Calculated properties

Within r2SCAN+rVV10, a surface Ru atom (bonded to 6 Al and 4 Ru, and to O and Si of the adsorbate; 0.2 Å above the adsorbate-free surface's top heavy atom) beside reacted Si(OEt)4 (split into C6H15O3Si (on Al and Ru) and C2H5O (on Al and Ru)) on clean RuAl(110) surface (adsorbate coverage of 1.00 per nm²) (remark: other products may be lower) is found to have a minimum Ru–Al bond length of 2.53 Å, a longest Ru-Al bond distance of 2.74 Å, a shortest Ru–Ru bond of 2.88 Å, a longest Ru-Ru bond distance of 3.09 Å, a ruthenium–oxygen bond distance to the adsorbate of 2.28 Å and a ruthenium–silicon bond distance to the adsorbate of 2.35 Å.